First-principles data

| Compound | Space group | Theory | Result |
|---|---|---|---|
| Ba₂ZrSnN₄ | I4̄, no. 82 | optB88-vdW | formation energy -0.93 eV/atom |
| Ag₂CdSnSe₃S | Pm, no. 6 | r2SCAN | mean distance from S to its 4 nearest neighbours 2.595 Å; mean distance from Se to its 4 nearest neighbours 2.622 Å |